crystal  space group  case  theory  isotropic ¹⁷O hyperfine coupling a [MHz]  axial ¹⁷O hyperfine coupling b (A∥ = a + 2b) [MHz]  quadrupole coupling eQVzz/h of ¹⁷O [MHz]  net spin on the atom (in its Voronoi cell) [electrons]
rutile TiO2  P42/mnm  Pt on Ti's site, charge +2, spin 1, about C1 symmetry, nucleus: O with 1 Pt at 1.96 Å and 2 Ti at 1.97 to 1.99 Å, 2.52 Å from the atom with the most spin, mean of 2 alike  DD-PBE0 on HSE06 geometries  -1.93  -7.84  -5.78  0.084